{"compound": "AlInP2", "space_group": "P-4m2", "system": "zinc incorporated on the indium sublattice (Zn_In)", "method": "r2SCAN, against HSE06's band edges", "acceptor transition level relative to the valence band maximum [eV]": 0.10, "trap depth of the deepest defect level, relative to the nearest band edge [eV]": 0.10}
{"compound": "In2Pt3", "space_group": "P63/mmc", "method": "r2SCAN+rVV10", "average volume per atom [A^3/atom]": 18.6}
{"compound": "C3Hf2Ta2(0001) surface", "space_group": "R-3m", "system": "slab: large", "method": "r²SCAN", "energy of oxygen adsorption with the regularized-restored SCAN (r²SCAN) functional [eV]": -2.45}
{"compound": "Gd3CuO6", "space_group": "Cmc21", "method": "r2SCAN+U", "modulus of elasticity in shear [GPa]": 51, "modulus of elasticity [GPa]": 135}
{"compound": "InSb3Te6", "space_group": "P21/m", "method": "r2SCAN+rVV10", "average volume per atom [A^3/atom]": 34.1}
{"compound": "monazite-type O4SeSr", "method": "r²SCAN", "formation energy per atom [eV/atom]": -1.86, "expt.": "formation enthalpy -1156 kJ/mol (monoclinic)"}
{"compound": "InO4W", "space_group": "Cmmm", "method": "r2SCAN+rVV10", "formation energy per atom [eV/atom]": -2.08}
{"compound": "V2Cu", "space_group": "P21/m", "system": "(010) surface", "method": "r²SCAN", "work function [eV]": 4.79}
{"compound": "In2N3Ti5(10-11) surface", "space_group": "R-3m", "method": "r²SCAN", "surface formation energy [J/m^2]": 1.69}
{"compound": "Ge3Nb5", "space_group": "I4/mcm", "method": "r²SCAN", "modulus of elasticity in shear [GPa]": 113, "modulus of elasticity [GPa]": 285}
{"compound": "As2Ge2Te5", "space_group": "P-3m1", "method": "the study of doping limits (r2SCAN+rVV10, against HSE06's band edges)", "n-type doping limit below the CBM [eV]": 0.65, "p-type dopability limit above the valence band edge [eV]": -0.01}
{"compound": "Re2TaTi(211) surface", "space_group": "Fm-3m", "method": "r²SCAN", "surface formation energy [J/m^2]": 3.49}
{"compound": "CoInRu3", "space_group": "Cm", "method": "r²SCAN", "average volume per atom [A^3/atom]": 14.4}
{"compound": "Cd24Zn7VO32", "space_group": "Cm", "method": "r²SCAN", "largest atomic magnetic moment [Bohr magnetons]": 0.73, "saturation magnetization [T]": 0.01, "absolute DOS spin polarization at EF [%]": 6, "magnetic energy difference ΔE = E_other − EFM (lowest-energy other order) [meV per magnetic atom]": 6}
{"compound": "Ti3Si4", "space_group": "Cmcm", "method": "PBEsol", "formation energy per atom [eV/atom]": -0.67}
{"compound": "In23NiSc8", "space_group": "P4/mmm", "method": "r²SCAN", "B0 [GPa]": 69}